formula; functional; result
film of Ba3As2O8 (0001) (R-3m) on SrZrO3 (100) (Pm-3m); r²SCAN+rVV10; "work of separation 0.88 J/m²; shortest distance across 2.23 Å; interface dipole -1.86 eV"
film of TaO2 (100) (P42/mnm) on InTe (111) (Fm-3m); r²SCAN+rVV10; "work of separation 0.58 J/m²; shortest distance across 2.17 Å; contact potential 0.36 eV"